DFT results

According to PBEsol, the point defect Ga_{Al} in rhombohedral aluminium trifluoride (substitution level 1/8) has a substitution energy of 3.78 eV.
According to PBE+D3(BJ), ordered Sn0.5Ge0.5O2 (001) in P21/c (7.4 Å thick) has an E_vac − E_VBM of 7.35 eV.
At the r2SCAN level, Ba2MgInSiGe in Cm shows a heat of formation of -0.50 eV/atom.
At the PBEsol level, the point defect I_{Te} (site 2 of 3) in Cd5HgS3Te3 in P3m1 (substitution level 1/9) shows a substitution energy of 0.00 eV.
At the PBEsol level, Co substituting for Fe in collapsed tetragonal CaFe2As2 in I4/mmm (1 in 10) shows a density of states within about 0.4 eV of the Fermi energy of 0.619 states/eV per atom.
At the r2SCAN level, Pb substituting for Ti in HfTiN2 in Pmmn (1 in 8) shows a density of states within about 0.4 eV of the Fermi energy of 0.325 states/eV per atom.
At the PBEsol level, manganese monogermanide (001) in P213 (4.7 Å thick) shows a surface energy of 1.54 J/m².
At the LDA level, LiIn in Pm-3m shows a density of states within about 0.4 eV of the Fermi energy of 0.288 states/eV per atom.
According to AM05, Ti3Cr2MoN6 in P-6 (remark: doubtful: it includes the strain energy of another functional's geometry) has a heat of formation of -1.13 eV/atom.
At the PBE level, Hg substituting for Al (site 7 of 7) in Al7P2As5 in R3m (1 in 28) (remark: doubtful: the moment doesn't fit the electron count, so bands are partly filled on this k-mesh) shows a cell spin magnetic moment of 0.556 μ_B and a max. atomic spin moment ms of 0.068 μ_B.
According to PBEsol, InAlPAs (11-20) in P3m1 (4.1 Å thick) has an E_vac − E_VBM of 5.70 eV.
According to LDA, Sb2AsPO10 in C2 has a hole conductivity effective mass (directional harmonic mean) of 2.315 m_0.